Formula; System; Functional; Remark; Stable charge across the gap of Si0.75Ge0.25 [e]
interstitial O at the interface between SiO2 and Si0.75Ge0.25(110) strained to the Si lattice; 1.8 Å into the Si0.75Ge0.25 from interface 1, 2 Si neighbours at charge 0, 2 Si at charge -2; TASK; "one site in one model; shallow levels aren't counted"; 0.00